Crystal & Space group & Functional & Result \\
\hline
Ag6Mg5Ge & Immm, No. 71 & r2SCAN & average Bader charge of Mg 1.56 e; average Bader charge of Ag -1.25 e; average Bader charge of Ge -0.32 e \\
CsCeCl4 & Cmcm & r2SCAN+U & average Bader charge of Cs 0.90 e; average Bader charge of Ce 2.11 e; average Bader charge of Cl -0.75 e \\
CoMnY2 & R3m, No. 160 & r2SCAN+rVV10 & average Bader charge of Y 1.14 e; average Bader charge of Mn -0.71 e; average Bader charge of Co -1.58 e \\
Rh2Mg9Y3 & Immm, No. 71 & r2SCAN & average Bader charge of Y 1.25 e; average Bader charge of Mg 0.72 e; average Bader charge of Rh -4.70 e \\
Ag5Pt2Ba4 & P2/m, No. 10 & r2SCAN & average Bader charge of Ba 1.27 e; average Bader charge of Pt -1.12 e; average Bader charge of Ag -0.57 e \\
Fe11Ba2Ge2O22 & P-3m1, No. 164 & r2SCAN+U & average Bader charge of Ba 1.64 e; average Bader charge of Fe 1.87 e; average Bader charge of Ge 2.39 e; average Bader charge of O -1.30 e \\
Pt3CrLa2As4 & P-4m2, No. 115 & r2SCAN & average Bader charge of La 1.64 e; average Bader charge of Cr 0.70 e; average Bader charge of Pt -0.86 e; average Bader charge of As -0.35 e \\
YIr3B & Pm-3m & r2SCAN & average Bader charge of Y 1.82 e; average Bader charge of Ir -0.61 e; average Bader charge of B 0.02 e \\
AuCa4 & Fdd2, No. 43 & r2SCAN & average Bader charge of Ca 0.76 e; average Bader charge of Au -3.06 e \\
Pt(SO4)2 (platinum(IV) sulfate) & P21/c, No. 14 & r2SCAN+rVV10 & average Bader charge of Pt 1.50 e; average Bader charge of S 3.98 e; average Bader charge of O -1.18 e \\
Fe2CuCsI8 & C2/m, No. 12 & r2SCAN+U+rVV10 & average Bader charge of Cs 0.85 e; average Bader charge of Cu 0.53 e; average Bader charge of Fe 1.11 e; average Bader charge of I -0.45 e \\
PtZrSb & Pnma, No. 62 & r2SCAN & average Bader charge of Zr 1.59 e; average Bader charge of Pt -1.46 e; average Bader charge of Sb -0.13 e \\